| compound | space group | system | method | remark | surface energy [J/m^2] |
|---|---|---|---|---|---|
| Na2Au | I4/mcm | (101) surface, 4.3 Å film | GGA-PBEsol | doubtful: it includes the strain energy of another functional's geometry | 0.40 |
| TiPdSi2 | Pmc21 | (010) surface, 9.5 Å film | PET-OMat-S (machine-learned potential) | - | 1.28 |
| WMoN2 | P-3m1 | (10-10) facet, 4.9-Å-thick slab | r2SCAN+D3(BJ) | - | 2.31 |
| VPtNi | Imm2 | (010) facet, 11.0-Å-thick slab | GGA-PBE | - | 2.74 |